formula; space group; theory; energy of formation [eV/atom]
Y3In4Al2; #12; r²SCAN; -0.55